- Co2 Cr1 S4 (space group Imma): r²SCAN shifted to the HSE06 gap n(0) 3.33, electronic part of the relative permittivity (ε_el) 11.1, refractive index at 589 nm 4.88, long-wavelength refractive-index anisotropy 0.193, Δn(589 nm) 1.101, optical absorption edge at 1 μm⁻¹ (direct transitions only) 1.96 eV
- Ag1 Ca1 Cl4 (space group I4_1md): r²SCAN+rVV10 shifted to the HSE06 gap n(0) 2.19, electronic part of the relative permittivity (ε_el) 4.78, refractive index at 589 nm 3.09, long-wavelength refractive-index anisotropy 0.043, Δn(589 nm) 0.449, optical absorption edge at 1 μm⁻¹ (direct transitions only) 1.72 eV
- Pb5 Ra1 S6 (space group C2/m): r²SCAN+rVV10 shifted to the HSE06 gap n(0) 3.22, electronic part of the relative permittivity (ε_el) 10.4, refractive index at 589 nm 3.98, long-wavelength refractive-index anisotropy 0.042, Δn(589 nm) 0.189, optical absorption edge at 1 μm⁻¹ (direct transitions only) 1.85 eV
- F3 N1 Sr3 (space group Pm-3m): r²SCAN shifted to the HSE06 gap n(0) 1.77, electronic part of the relative permittivity (ε_el) 3.15, refractive index at 589 nm 1.89, optical absorption edge at 1 μm⁻¹ (direct transitions only) 2.32 eV, computed offset of the absorption onset above the band gap 0.06 eV, optical absorption edge at 10 μm⁻¹ (direct transitions only) 3.20 eV
- Fe1 La1 O4 Sr1 (space group I4mm): r²SCAN+U shifted to the HSE06 gap n(0) 2.10, electronic part of the relative permittivity (ε_el) 4.42, refractive index at 589 nm 2.17, long-wavelength refractive-index anisotropy 0.001, Δn(589 nm) 0.006, Abbe number (ν_d) 23
- As1 K1 Li2 (space group Pmmn): r²SCAN shifted to the HSE06 gap n(0) 2.39, electronic part of the relative permittivity (ε_el) 5.71, refractive index at 589 nm 2.76, long-wavelength refractive-index anisotropy 0.076, Δn(589 nm) 0.306, optical absorption edge at 1 μm⁻¹ (direct transitions only) 1.91 eV
- Cs2RbRuF6 (space group Fm-3m): r²SCAN shifted to the HSE06 gap n(0) 1.54, electronic part of the relative permittivity (ε_el) 2.37, refractive index at 589 nm 1.55, optical absorption edge at 1 μm⁻¹ (direct transitions only) 7.02 eV, computed offset of the absorption onset above the band gap 4.36 eV, optical absorption edge at 10 μm⁻¹ (direct transitions only) 7.47 eV
- Bi1 F6 Tl3 (space group C2/m): r²SCAN shifted to the HSE06 gap + SOC n(0) 1.86, electronic part of the relative permittivity (ε_el) 3.46, refractive index at 589 nm 1.92, long-wavelength refractive-index anisotropy 0.019, Δn(589 nm) 0.024, Abbe number (ν_d) 20
- Cl6 Cr1 Cs1 Sc1 (space group C2): r²SCAN+U+rVV10 shifted to the HSE06 gap n(0) 1.66, electronic part of the relative permittivity (ε_el) 2.77, refractive index at 589 nm 1.69, long-wavelength refractive-index anisotropy 0.037, Δn(589 nm) 0.043, Abbe number (ν_d) 35
- Bi2 Ni1 O6 Tc1 (space group P2_1/c): r²SCAN+U shifted to the HSE06 gap n(0) 2.57, electronic part of the relative permittivity (ε_el) 6.61, refractive index at 589 nm 2.71, long-wavelength refractive-index anisotropy 0.033, Δn(589 nm) 0.045, optical absorption edge at 1 μm⁻¹ (direct transitions only) 3.10 eV
- stannite CuZn2GaS4: r²SCAN shifted to the HSE06 gap n(0) 2.41, electronic part of the relative permittivity (ε_el) 5.78, refractive index at 589 nm 2.54, long-wavelength refractive-index anisotropy 0.023, Δn(589 nm) 0.030, optical absorption edge at 1 μm⁻¹ (direct transitions only) 2.72 eV
- InNbO4 (space group P2/c): r²SCAN shifted to the HSE06 gap n(0) 2.14, electronic part of the relative permittivity (ε_el) 4.57, refractive index at 589 nm 2.19, long-wavelength refractive-index anisotropy 0.084, Δn(589 nm) 0.092, Abbe number (ν_d) 29
- hexagonal germanium selenide: r²SCAN+rVV10 shifted to the HSE06 gap n(0) 4.12, electronic part of the relative permittivity (ε_el) 17.0, refractive index at 589 nm 4.26, long-wavelength refractive-index anisotropy 0.777, Δn(589 nm) 0.151, optical absorption edge at 1 μm⁻¹ (direct transitions only) 0.83 eV [expt.: GeSe (Pnma): refractive index 4.25 (at 589 nm)]
- C30H10Eu4O26 (space group P-1): r²SCAN+rVV10 shifted to the HSE06 gap n(0) 1.85, electronic part of the relative permittivity (ε_el) 3.42, refractive index at 589 nm 2.04, long-wavelength refractive-index anisotropy 0.198, Δn(589 nm) 0.256, optical absorption edge at 1 μm⁻¹ (direct transitions only) 2.24 eV
- Ba2 Bi2 S5 (space group C2/m): r²SCAN shifted to the HSE06 gap + SOC n(0) 3.12, electronic part of the relative permittivity (ε_el) 9.71, refractive index at 589 nm 3.49, long-wavelength refractive-index anisotropy 0.458, Δn(589 nm) 0.531, optical absorption edge at 1 μm⁻¹ (direct transitions only) 1.42 eV
- Cl5 Fr2 Ni1 (space group P4/mmm): r²SCAN+U+rVV10 shifted to the HSE06 gap n(0) 1.86, electronic part of the relative permittivity (ε_el) 3.47, refractive index at 589 nm 1.87, long-wavelength refractive-index anisotropy 0.129, Δn(589 nm) 0.086, optical absorption edge at 1 μm⁻¹ (direct transitions only) 1.84 eV
- calcium orthovanadate (Ca3V2O8) (space group C2/m): r²SCAN shifted to the HSE06 gap n(0) 1.98, electronic part of the relative permittivity (ε_el) 3.90, refractive index at 589 nm 2.02, long-wavelength refractive-index anisotropy 0.065, Δn(589 nm) 0.069, Abbe number (ν_d) 30 [expt.: Ca3V2O8 (R3c): refractive index 1.89 (single crystal, about 2% Nd)]
- Cs2 Cu3 F12 Zr1 (space group P2_1/m): r²SCAN shifted to the HSE06 gap n(0) 1.51, electronic part of the relative permittivity (ε_el) 2.29, refractive index at 589 nm 1.53, long-wavelength refractive-index anisotropy 0.072, Δn(589 nm) 0.081, Abbe number (ν_d) 55
- Tl3DyTm2Se6 (space group C2/m): r²SCAN+rVV10 shifted to the HSE06 gap n(0) 2.74, electronic part of the relative permittivity (ε_el) 7.49, refractive index at 589 nm 2.98, long-wavelength refractive-index anisotropy 0.111, Δn(589 nm) 0.143, optical absorption edge at 1 μm⁻¹ (direct transitions only) 2.96 eV
- Br6 Ho1 K3 (space group P2_1/c): r²SCAN+rVV10 shifted to the HSE06 gap n(0) 1.72, electronic part of the relative permittivity (ε_el) 2.94, refractive index at 589 nm 1.75, long-wavelength refractive-index anisotropy 0.007, Δn(589 nm) 0.008, Abbe number (ν_d) 33
- Ca1 O8 S2 Zn1 (space group C2/m): r²SCAN shifted to the HSE06 gap n(0) 1.63, electronic part of the relative permittivity (ε_el) 2.67, refractive index at 589 nm 1.65, long-wavelength refractive-index anisotropy 0.023, Δn(589 nm) 0.023, Abbe number (ν_d) 79
- beta-NaFeO2-type magnesium tin nitride: r²SCAN shifted to the HSE06 gap n(0) 2.27, electronic part of the relative permittivity (ε_el) 5.15, refractive index at 589 nm 2.44, long-wavelength refractive-index anisotropy 0.038, Δn(589 nm) 0.080, optical absorption edge at 1 μm⁻¹ (direct transitions only) 2.34 eV
- Cr8 Cu1 Fe2 Ni1 S16 (space group R3m): r²SCAN shifted to the HSE06 gap n(0) 3.76, electronic part of the relative permittivity (ε_el) 14.1, refractive index at 589 nm 2.62, long-wavelength refractive-index anisotropy 0.135, Δn(589 nm) 0.167, optical absorption edge at 1 μm⁻¹ (direct transitions only) 1.03 eV
- In1 Rb2 Se4 Tl1 (space group I-4): r²SCAN+rVV10 shifted to the HSE06 gap n(0) 2.40, electronic part of the relative permittivity (ε_el) 5.74, refractive index at 589 nm 2.73, long-wavelength refractive-index anisotropy 0.228, Δn(589 nm) 0.275, optical absorption edge at 1 μm⁻¹ (direct transitions only) 1.73 eV
- SnC5ONH4SCl (space group P-1): r²SCAN+rVV10 shifted to the HSE06 gap n(0) 2.02, electronic part of the relative permittivity (ε_el) 4.07, refractive index at 589 nm 2.11, long-wavelength refractive-index anisotropy 0.348, Δn(589 nm) 0.404, Abbe number (ν_d) 14
- cubic double perovskite strontium nickel molybdate: r²SCAN+U shifted to the HSE06 gap n(0) 2.26, electronic part of the relative permittivity (ε_el) 5.09, refractive index at 589 nm 2.36, Abbe number (ν_d) 16, optical absorption edge at 1 μm⁻¹ (direct transitions only) 3.75 eV, computed offset of the absorption onset above the band gap 0.15 eV
- C12H22Co5O14 (space group P-1): r²SCAN+rVV10 shifted to the HSE06 gap n(0) 1.62, electronic part of the relative permittivity (ε_el) 2.62, refractive index at 589 nm 1.63, long-wavelength refractive-index anisotropy 0.105, Δn(589 nm) 0.110, Abbe number (ν_d) 56
- (O2)SnF5 (space group C2): r²SCAN+rVV10 shifted to the HSE06 gap n(0) 1.67, electronic part of the relative permittivity (ε_el) 2.79, refractive index at 589 nm 1.77, long-wavelength refractive-index anisotropy 0.347, Δn(589 nm) 0.469, Abbe number (ν_d) 6.8
- BaCaMgAsP (space group Cmc21): r²SCAN+rVV10 shifted to the HSE06 gap n(0) 2.79, electronic part of the relative permittivity (ε_el) 7.78, refractive index at 589 nm 3.30, long-wavelength refractive-index anisotropy 0.053, Δn(589 nm) 0.106, optical absorption edge at 1 μm⁻¹ (direct transitions only) 1.89 eV
- Cd1 Cs1 F6 Pd1 (space group Imma): r²SCAN shifted to the HSE06 gap n(0) 1.81, electronic part of the relative permittivity (ε_el) 3.28, refractive index at 589 nm 2.03, long-wavelength refractive-index anisotropy 0.541, Δn(589 nm) 0.987, optical absorption edge at 1 μm⁻¹ (direct transitions only) 2.61 eV
- C9H13N3O3 (space group P-1): r²SCAN+rVV10 shifted to the HSE06 gap n(0) 1.69, electronic part of the relative permittivity (ε_el) 2.87, refractive index at 589 nm 1.73, long-wavelength refractive-index anisotropy 0.271, Δn(589 nm) 0.299, Abbe number (ν_d) 22
- C10H9NO2Se (space group P-1): r²SCAN+rVV10 shifted to the HSE06 gap n(0) 1.88, electronic part of the relative permittivity (ε_el) 3.52, refractive index at 589 nm 1.95, long-wavelength refractive-index anisotropy 0.484, Δn(589 nm) 0.566, Abbe number (ν_d) 15